When the gas-phase reaction AsH2(iPr) → AsH3 + propene is calculated with transition-state theory on PBE0-D3(BJ) (remark: not checked against measurements), the log10 of the high-pressure rate constant in s⁻¹ (200 °C) is -13.7, the log10 of the high-pressure rate constant in s⁻¹ (300 °C) is -8.9 and the log10 of the high-pressure rate constant in s⁻¹ (400 °C) is -5.6.

When the gas-phase reaction CdEt2 → CdHEt + C2H4 is calculated with transition-state theory on r²SCAN-D4//PBE0-D3(BJ) (remark: not checked against measurements), the log10 of the high-pressure rate constant in s⁻¹ (200 °C) is -9.1, the log10 of the high-pressure rate constant in s⁻¹ (300 °C) is -5.2 and the log10 of the high-pressure rate constant in s⁻¹ (400 °C) is -2.5.

When the gas-phase reaction GeCl3(NiPr2) → GeCl3(NHiPr) + propene is calculated with transition-state theory on r²SCAN-D4//PBE0-D3(BJ) (remark: not checked against measurements), the log10 of the high-pressure rate constant in s⁻¹ (200 °C) is -13.3, the log10 of the high-pressure rate constant in s⁻¹ (300 °C) is -8.6 and the log10 of the high-pressure rate constant in s⁻¹ (400 °C) is -5.3.

We ran transition-state theory on r²SCAN-D4//PBE0-D3(BJ) on the gas-phase reaction BH2(NEt2) → BH3 + EtN=CHMe (remark: not checked against measurements; the saddle lies below the separated products) and found that its log10 of the high-pressure rate constant in s⁻¹ (200 °C) is -8.0, its log10 of the high-pressure rate constant in s⁻¹ (300 °C) is -4.2 and its log10 of the high-pressure rate constant in s⁻¹ (400 °C) is -1.5.

When the gas-phase reaction TaCl4(NHiPr) → TaCl4(NH2) + propene is calculated with transition-state theory on ωB97M-V//PBE0-D3(BJ) (remark: not checked against measurements), the log10 of the high-pressure rate constant in s⁻¹ (200 °C) is -11.3, the log10 of the high-pressure rate constant in s⁻¹ (300 °C) is -6.8 and the log10 of the high-pressure rate constant in s⁻¹ (400 °C) is -3.6.

We ran transition-state theory on ωB97M(2)//PBE0-D3(BJ) on the gas-phase reaction SiH2Me2 → SiMe2 + H2 (remark: not checked against measurements) and found that its log10 of the high-pressure rate constant in s⁻¹ (200 °C) is -17.8, its log10 of the high-pressure rate constant in s⁻¹ (300 °C) is -12.3 and its log10 of the high-pressure rate constant in s⁻¹ (400 °C) is -8.5.

When the gas-phase reaction BiH2(nPr) → BiH + C3H8 is calculated with transition-state theory on PBE0-D3(BJ) (remark: not checked against measurements; the products need a change of spin), the log10 of the high-pressure rate constant in s⁻¹ (200 °C) is -2.4, the log10 of the high-pressure rate constant in s⁻¹ (300 °C) is 0.4 and the log10 of the high-pressure rate constant in s⁻¹ (400 °C) is 2.4.

We ran transition-state theory on ωB97M(2)//ωB97M-V on the gas-phase reaction NbEt5 → NbHEt4 + C2H4 (remark: not checked against measurements; the saddle lies below the separated products) and found that its log10 of the high-pressure rate constant in s⁻¹ (200 °C) is 1.0, its log10 of the high-pressure rate constant in s⁻¹ (300 °C) is 3.0 and its log10 of the high-pressure rate constant in s⁻¹ (400 °C) is 4.4.

When the gas-phase reaction S(OtBu)2 → S(OH)(OtBu) + Me2C=CH2 is calculated with transition-state theory on r²SCAN-D4//PBE0-D3(BJ) (remark: not checked against measurements), the log10 of the high-pressure rate constant in s⁻¹ (200 °C) is -5.1, the log10 of the high-pressure rate constant in s⁻¹ (300 °C) is -1.7 and the log10 of the high-pressure rate constant in s⁻¹ (400 °C) is 0.7.

When the gas-phase reaction Si(tBu)Cl3 → SiHCl3 + Me2C=CH2 is calculated with transition-state theory on r²SCAN-D4//PBE0-D3(BJ) (remark: not checked against measurements), the log10 of the high-pressure rate constant in s⁻¹ (200 °C) is -22.2, the log10 of the high-pressure rate constant in s⁻¹ (300 °C) is -16.0 and the log10 of the high-pressure rate constant in s⁻¹ (400 °C) is -11.6.

When the gas-phase reaction Mg(iPr)2 → MgH(iPr) + propene is calculated with transition-state theory on r²SCAN-D4//PBE0-D3(BJ) (remark: not checked against measurements), the log10 of the high-pressure rate constant in s⁻¹ (200 °C) is 0.9, the log10 of the high-pressure rate constant in s⁻¹ (300 °C) is 3.0 and the log10 of the high-pressure rate constant in s⁻¹ (400 °C) is 4.6.

When the gas-phase reaction SiCl3(NMe2) → SiHCl3 + MeN=CH2 is calculated with transition-state theory on PBE0-D3(BJ) (remark: not checked against measurements), the log10 of the high-pressure rate constant in s⁻¹ (200 °C) is -21.3, the log10 of the high-pressure rate constant in s⁻¹ (300 °C) is -15.3 and the log10 of the high-pressure rate constant in s⁻¹ (400 °C) is -11.1.

When the gas-phase reaction Pb(NEtMe)2 → PbH(NEtMe) + MeN=CHMe is calculated with transition-state theory on CCSD(T)//PBE0-D3(BJ) (remark: not checked against measurements), the log10 of the high-pressure rate constant in s⁻¹ (200 °C) is 0.5, the log10 of the high-pressure rate constant in s⁻¹ (300 °C) is 2.8 and the log10 of the high-pressure rate constant in s⁻¹ (400 °C) is 4.5.

We ran transition-state theory on r²SCAN-D4//PBE0-D3(BJ) on the gas-phase reaction SnMe3(NiPr2) → SnMe3(NHiPr) + propene (remark: not checked against measurements) and found that its log10 of the high-pressure rate constant in s⁻¹ (200 °C) is -13.9, its log10 of the high-pressure rate constant in s⁻¹ (300 °C) is -9.2 and its log10 of the high-pressure rate constant in s⁻¹ (400 °C) is -5.8.

We ran transition-state theory on ωB97M-V//PBE0-D3(BJ) on the gas-phase reaction Bi(NEtMe)3 → BiH(NEtMe)2 + MeN=CHMe (remark: not checked against measurements) and found that its log10 of the high-pressure rate constant in s⁻¹ (200 °C) is -8.5, its log10 of the high-pressure rate constant in s⁻¹ (300 °C) is -4.6 and its log10 of the high-pressure rate constant in s⁻¹ (400 °C) is -1.9.

When the gas-phase reaction SiF3(OiPr) → SiHF3 + Me2CO is calculated with transition-state theory on CCSD(T)//PBE0-D3(BJ) (remark: not checked against measurements), the log10 of the high-pressure rate constant in s⁻¹ (200 °C) is -20.6, the log10 of the high-pressure rate constant in s⁻¹ (300 °C) is -14.7 and the log10 of the high-pressure rate constant in s⁻¹ (400 °C) is -10.6.

When the gas-phase reaction ZnCl(OiPr) → ZnHCl + Me2CO is calculated with transition-state theory on ωB97M(2)//PBE0-D3(BJ) (remark: not checked against measurements), the log10 of the high-pressure rate constant in s⁻¹ (200 °C) is -2.2, the log10 of the high-pressure rate constant in s⁻¹ (300 °C) is 0.6 and the log10 of the high-pressure rate constant in s⁻¹ (400 °C) is 2.5.

We ran transition-state theory on CCSD(T)//ωB97M-V on the gas-phase reaction PbEt4 → PbHEt3 + C2H4 (remark: not checked against measurements) and found that its log10 of the high-pressure rate constant in s⁻¹ (200 °C) is -18.2, its log10 of the high-pressure rate constant in s⁻¹ (300 °C) is -12.8 and its log10 of the high-pressure rate constant in s⁻¹ (400 °C) is -9.0.

We ran transition-state theory on ωB97M(2)//PBE0-D3(BJ) on the gas-phase reaction Be(OEt)2 → BeH(OEt) + MeCHO (remark: not checked against measurements; the saddle lies below the separated products) and found that its log10 of the high-pressure rate constant in s⁻¹ (200 °C) is -7.4, its log10 of the high-pressure rate constant in s⁻¹ (300 °C) is -3.7 and its log10 of the high-pressure rate constant in s⁻¹ (400 °C) is -1.1.

We ran transition-state theory on ωB97M(2)//PBE0-D3(BJ) on the gas-phase reaction InMe2(NiPr2) → InMe2(NHiPr) + propene (remark: not checked against measurements) and found that its log10 of the high-pressure rate constant in s⁻¹ (200 °C) is -17.2, its log10 of the high-pressure rate constant in s⁻¹ (300 °C) is -11.8 and its log10 of the high-pressure rate constant in s⁻¹ (400 °C) is -8.0.

We ran transition-state theory on ωB97M-V//PBE0-D3(BJ) on the gas-phase reaction GeCl3(NEt2) → GeHCl3 + EtN=CHMe (remark: not checked against measurements) and found that its log10 of the high-pressure rate constant in s⁻¹ (200 °C) is -17.4, its log10 of the high-pressure rate constant in s⁻¹ (300 °C) is -12.1 and its log10 of the high-pressure rate constant in s⁻¹ (400 °C) is -8.3.

We ran transition-state theory on PBE0-D3(BJ) on the gas-phase reaction Ta(nPr)F4 → TaHF4 + propene (remark: not checked against measurements; the saddle lies below the separated products) and found that its log10 of the high-pressure rate constant in s⁻¹ (200 °C) is -1.9, its log10 of the high-pressure rate constant in s⁻¹ (300 °C) is 0.7 and its log10 of the high-pressure rate constant in s⁻¹ (400 °C) is 2.5.

When the gas-phase reaction BH2(SMe) → BH + MeSH is calculated with transition-state theory on CCSD(T)//PBE0-D3(BJ) (remark: not checked against measurements; the saddle lies below the separated products), the log10 of the high-pressure rate constant in s⁻¹ (200 °C) is -32.0, the log10 of the high-pressure rate constant in s⁻¹ (300 °C) is -24.0 and the log10 of the high-pressure rate constant in s⁻¹ (400 °C) is -18.4.

We ran transition-state theory on PBE0-D3(BJ)//ωB97M-V on the gas-phase reaction Nb(OtBu)5 → Nb(OH)(OtBu)4 + Me2C=CH2 (remark: not checked against measurements) and found that its log10 of the high-pressure rate constant in s⁻¹ (200 °C) is -8.5, its log10 of the high-pressure rate constant in s⁻¹ (300 °C) is -4.5 and its log10 of the high-pressure rate constant in s⁻¹ (400 °C) is -1.8.

When the gas-phase reaction LaEt3 → LaHEt2 + C2H4 is calculated with transition-state theory on CCSD(T)//PBE0-D3(BJ) (remark: not checked against measurements; the saddle lies below the separated products), the log10 of the high-pressure rate constant in s⁻¹ (200 °C) is 4.3, the log10 of the high-pressure rate constant in s⁻¹ (300 °C) is 5.9 and the log10 of the high-pressure rate constant in s⁻¹ (400 °C) is 7.1.

When the gas-phase reaction AlH2(OH) → AlH + H2O is calculated with transition-state theory on PBE0-D3(BJ) (remark: not checked against measurements), the log10 of the high-pressure rate constant in s⁻¹ (200 °C) is -18.8, the log10 of the high-pressure rate constant in s⁻¹ (300 °C) is -13.1 and the log10 of the high-pressure rate constant in s⁻¹ (400 °C) is -9.1.

When the gas-phase reaction SiH2(NEt2)2 → Si(NEt2)2 + H2 is calculated with transition-state theory on PBE0-D3(BJ) (remark: not checked against measurements), the log10 of the high-pressure rate constant in s⁻¹ (200 °C) is -18.6, the log10 of the high-pressure rate constant in s⁻¹ (300 °C) is -13.0 and the log10 of the high-pressure rate constant in s⁻¹ (400 °C) is -9.1.

When the gas-phase reaction GaH2(NCO) → GaH + HNCO is calculated with transition-state theory on r²SCAN-D4//PBE0-D3(BJ) (remark: not checked against measurements), the log10 of the high-pressure rate constant in s⁻¹ (200 °C) is -11.5, the log10 of the high-pressure rate constant in s⁻¹ (300 °C) is -7.1 and the log10 of the high-pressure rate constant in s⁻¹ (400 °C) is -4.0.

When the gas-phase reaction SiH3(NC4H8) → SiH2 + pyrrolidine (NC4H8: pyrrolidino) is calculated with transition-state theory on PBE0-D3(BJ) (remark: not checked against measurements; the saddle lies below the separated products), the log10 of the high-pressure rate constant in s⁻¹ (200 °C) is -15.6, the log10 of the high-pressure rate constant in s⁻¹ (300 °C) is -10.5 and the log10 of the high-pressure rate constant in s⁻¹ (400 °C) is -6.9.

When the gas-phase reaction Sb(OiPr)3 → SbH(OiPr)2 + Me2CO is calculated with transition-state theory on CCSD(T)//PBE0-D3(BJ) (remark: not checked against measurements), the log10 of the high-pressure rate constant in s⁻¹ (200 °C) is -6.4, the log10 of the high-pressure rate constant in s⁻¹ (300 °C) is -2.9 and the log10 of the high-pressure rate constant in s⁻¹ (400 °C) is -0.5.

When the gas-phase reaction BH2(OEt) → BH + EtOH is calculated with transition-state theory on ωB97M(2)//PBE0-D3(BJ) (remark: not checked against measurements; the saddle lies below the separated products), the log10 of the high-pressure rate constant in s⁻¹ (200 °C) is -38.3, the log10 of the high-pressure rate constant in s⁻¹ (300 °C) is -28.7 and the log10 of the high-pressure rate constant in s⁻¹ (400 °C) is -22.3.

We ran transition-state theory on ωB97M-V//PBE0-D3(BJ) on the gas-phase reaction ZnMe(NEtMe) → ZnMe(NHMe) + C2H4 (remark: not checked against measurements) and found that its log10 of the high-pressure rate constant in s⁻¹ (200 °C) is -16.3, its log10 of the high-pressure rate constant in s⁻¹ (300 °C) is -11.1 and its log10 of the high-pressure rate constant in s⁻¹ (400 °C) is -7.4.